{"compound": "Sn2ZnO3", "space_group": "C2/m", "method": "LAK", "remark": "doubtful", "me* [mₑ]": 0.47}
{"compound": "In3Al2P2Sb3", "space_group": "Imm2", "method": "PBE", "remark": "doubtful: the gap is so narrow that the bands may be inverted", "me* [mₑ]": 0.03}
{"compound": "Cu4TiS4", "space_group": "I-42m", "method": "PBE", "me* [mₑ]": 0.80}
{"compound": "LiSiNO", "space_group": "Pca21", "system": "-3.6% [010] uniaxial strain", "method": "r2SCAN+D3(BJ)-ATM", "me* [mₑ]": 0.50}
{"compound": "α-Si3N4", "space_group": "P31c", "system": "-1.5% biaxial strain in the (0001) plane", "method": "LDA", "me* [mₑ]": 0.69, "measured": "Si3N4 (amorphous): electron mass = 0.5 m_e (film, approximate value)"}
{"compound": "ordered Na0.5Li0.5S", "space_group": "P3m1", "method": "PBE+D3(BJ)-ATM", "me* [mₑ]": 0.50}
{"compound": "Ga3Se2S", "space_group": "Cm", "method": "PBEsol+D3(BJ)", "me* [mₑ]": 0.13}
{"compound": "BaSrMn2O6", "space_group": "P-6m2", "system": "+1.2% uniaxial strain along [1-100]", "method": "PBE", "remark": "not the ground state; doubtful: the gap is so narrow that the bands may be inverted", "me* [mₑ]": 0.84}